Simulation summary

compound; symmetry; system; theory; lowest optical phonon at the zone centre (negative if imaginary) [cm⁻¹]
palladium silicide (Pd5Si); Cmmm, orthorhombic; -; PET-MAD-S 1.6 (machine-learned potential); -88.52
Fe3Co2Pt6Ni; Amm2; -; EAM (force field); 46.23
C14H12N2S4; P-1, triclinic; at 2 GPa; MACE-MPA-0+D3(BJ) (machine-learned potential); 50.23
cobalt aluminum silicide (Co4Al3Si); P4/mmm, tetragonal; -; PET-OMat-S (machine-learned potential); 118.5
C8H4N2S2; P21/c, monoclinic; at 2 GPa; r2SCAN+D3(BJ); 45.13
Ge7Si2Sn3; Cm, monoclinic; -; PET-OMat-S (machine-learned potential); 26.61
RuCo2NiAl2 intermetallic; P3m1, trigonal; -; PET-OMat-S (machine-learned potential); 144.2
calcium platinum phosphide (CaPtP6); C2/m, monoclinic; -; PET-OMat-S (machine-learned potential); 50.22